evGW@r2SCAN gives Li2HgSnSeTe3 (space group Cm, #8) (ε = +2.4% along [010], all other strain components zero) a computed band gap of 1.47 eV.
PBEsol gives HgZn5S3Se3 (space group P3m1) a computed minimum direct band gap of 0.773 eV.
PET-OMat-S (machine-learned potential) gives YNiIn2 (space group Cmcm, #63) a formation enthalpy of -0.46 eV atom⁻¹.
WC predicts that Mg3ZnO4 (space group P-6m2, #187) (under 3 GPa pressure) has a volume per atom of 11.0 A^3/atom.
PBEsol predicts that Sn2GeSi9 (space group P3m1) has a near-Fermi-level density of states (DOS, window half-width ≈ 0.4 eV) of 0.134 states/eV per atom.
PBEsol predicts that Mg2CdZn2S5 (space group I-4m2) has a directionally averaged hole effective mass (harmonic mean) of 0.498 m_0, a G_VRH of 22.57 GPa, a modulus of elasticity (Hill average) of 60.77 GPa, a second-order elastic constant C11 of 105.0 GPa and a second-order elastic constant C12 of 35.12 GPa.
vdW-DF-cx predicts that SrMgAg2Si2 (space group P-3m1, #164) has a volume per atom of 20.6 A^3/atom.
PET-OMat-S (machine-learned potential) gives In2GaP3 (space group I-4m2, #119) (under 2 GPa pressure) a volume per atom of 23.8 A^3/atom.
r2SCAN predicts that V5Pt (space group C2/m) (remark: without LO-TO splitting) has a highest optical phonon frequency at Γ of 347 cm^-1.
HISS predicts that SnGe4O9 (space group C2) has a volume per atom of 12.7 A^3/atom.
PET-OMat-S (machine-learned potential) gives ZnCd3SeS2Te (space group Cm, #8) a G_VRH of 16.15 GPa, a modulus of elasticity (Hill average) of 43.43 GPa, a highest Gamma-point phonon wavenumber of the calculated cell of 252.7 cm^-1, a mixing enthalpy with respect to Cm Zn4SeS2Te and Cm Cd4SeS2Te of 24.69 meV atom⁻¹, a Poisson's ratio from the Hill-averaged bulk and shear moduli of 0.345 and a longitudinal sound speed in the polycrystalline material of 3.689 km/s.
HSE06 gives Sn4Zn2S3Se3 (space group P3m1, #156) a computed minimum direct band gap of 1.174 eV and a directionally averaged hole effective mass (harmonic mean) of 0.384 m_0.
r2SCAN predicts that InGaAs2 (space group Cm, #8) (-0.75% (001) biaxial strain) has a cell parameter a of 15.31 Å, a b lattice parameter of 4.115 Å, a length of lattice vector c of 7.222 Å, a calculated density of 5.485 g/cm³, a mean nearest-neighbour (NN) spacing of 2.499 Å and a shortest In–X distance (X in the first shell) of 2.588 Å.
PET-OMAD-S (machine-learned potential) predicts that Y3Zr (space group Pmm2, #25) has a formation enthalpy of 0.07 eV atom⁻¹.
r2SCAN gives VFe4Pd (space group F-43m, #216) (keeping the NbFe4Pd lattice) (remark: doubtful) a lowest Γ-point phonon frequency excluding acoustic modes (imaginary reported as negative) of 99.23 cm^-1.
PBEsol predicts that RbGaIn2Cl6 (space group R3, #146) (remark: without LO-TO splitting) has a highest optical phonon frequency at Γ of 275 cm^-1.
HSE03 predicts that ScNi4In (space group Cmmm, #65) has a near-Fermi-level density of states (DOS, window half-width ≈ 0.2 eV) of 0.531 states/eV per atom.
optB88-vdW predicts that BaMg5P4 (space group P-3m1) has an effective mass of electrons of 0.46 m_0.
HISS gives Mg2AgGaTe4 (space group I-42m, #121) an effective mass of electrons of 0.17 m_0.
r2SCAN gives KGeO2H (space group Cmcm, #63) a computed minimum direct band gap of 4.032 eV.
HSE06 predicts that Sr2IrGa (space group R3m, #160) has a computed band gap of 0.00 eV.
r2SCAN gives AuInI4 (space group I-4, #82) a volume per atom of 41.9 A^3/atom.
HSE06 predicts that Ca2Cu2AsSb (space group P-6m2) (+1.2% biaxial strain in the (10-10) plane) has a strain-induced change in total energy of 2.333 meV atom⁻¹ and a mean in-plane stress (negative in compression) of 1.388 GPa.
mBEEF predicts that HfSnO4 (space group I-4m2, #119) has a formation enthalpy of -2.82 eV atom⁻¹.
r2SCAN predicts that Al2CS (space group P-4m2, #115) has a directionally averaged hole effective mass (harmonic mean) of 0.489 m_0.
PBEsol predicts that NaAgF6 (space group R-3, #148) (ε = +2% along [1-100], all other strain components zero) has a strain-induced change in total energy of 0.302 meV atom⁻¹ and a σ_uniaxial (tensile > 0) of 0.323 GPa.
HSE06 gives Ba2SrCa7Zn2 (space group I4mm, #107) (keeping the Ba2SrCa7Mg2 lattice) a near-Fermi-level density of states (DOS, window half-width ≈ 0.4 eV) of 0.881 states/eV per atom.
AM05 predicts that Zr6AlGa2C3 (space group C2/m) (remark: doubtful: it includes the strain energy of another functional's geometry) has a formation enthalpy of -0.73 eV atom⁻¹.
PBEsol predicts that Ta2CrMn2Fe (space group C2/m, #12) has an incompressibility of 251 GPa.
HSE06 predicts that Sc4AsSe3 (space group Cmmm) (+3% biaxial strain in the (001) plane) (remark: without LO-TO splitting) has a highest optical phonon frequency at Γ of 265 cm^-1.
r2SCAN gives WAl5 (space group R32) (+1.2% uniaxial strain along [1-100]) a cell parameter a of 4.934 Å, a length of lattice vector c of 13.10 Å, a calculated density of 5.796 g/cm³, a mean nearest-neighbour (NN) spacing of 2.711 Å, a shortest W–X distance (X in the first shell) of 2.713 Å and a first-shell W bond distance (max.) of 2.861 Å. Measurements on unstrained WAl5 (δ, hexagonal, P63) find a density of 5.71 g/cm³ (X-ray).
optPBE-vdW gives Ca3Pt4Zn (space group I4/mmm, #139) a formation enthalpy of -0.78 eV atom⁻¹.